Computed values

Crystal; System; Theory; Remark; Difference in gas-referenced transition-state energy between the covered and clean surfaces (covered − clean) [eV]
surface step Rh(acac)3* → Rh(acac)2* + acac* on a slab of Rh(211) carrying 0.6 preadsorbed CH3 per nm²; 1.78 nm² cell, acac: acetylacetonate; RPBE//rev-vdW-DF2; "DFT didn't follow the whole path; the clean surface's value is doubtful"; -0.44
reaction HCOOH* → HCO* + OH* on Ir(111) precovered with 1.9 (MeCp) per nm²; simulation cell of 1.61 nm² in the surface plane; optB88-vdW//rev-vdW-DF2; "the same calculation in rev-vdW-DF2 missed its lab check on clean surfaces' barriers; the clean surface's cell may differ in width"; 0.00